Calculated properties

a mean-field microkinetic model on rev-vdW-DF2 (worse than guessing on published processes) run on CoSi2 grown by thermal ALD on Si-terminated CoSi2(111) with the pulse sequence Co(iPr-amd)2 → SiHCl3 → H2, doses: 10 Pa for 2 s then 100 Pa for 10 s then 100 Pa for 10 s, with 5 s purges, iPr-amd: N,N'-diisopropylacetamidinate (remark: this model missed its lab check; growth from the precursor alone may be false; the precursor already loosens a ligand as it lands; the model has no sink for the precursor's carbon, so any that stays limits growth; saturation is unsure, as dense layers rebuild the surface; self-limited growth, off the film's composition, with solid Si3N4 favoured; growth that counts as self-limited may still rise with the dose) finished: net Co growth per cycle at 400 °C = 25 atoms/nm²
a mean-field microkinetic model on r2SCAN+rVV10//rev-vdW-DF2 (worse than guessing on published processes) run on thermal atomic layer deposition of Co on Co(0001) from CoH(PF3)4 and O3, with CoH(PF3)4 dosed first, doses: 10 Pa for 2 s then 100 Pa for 10 s, with 5 s purges (remark: this model missed its lab check; unlimited, CVD-like growth from an endless supply of gas, with solid Co3O4 favoured; not yet steady) finished: net Co growth per cycle at 400 °C = 0.22 atoms/nm²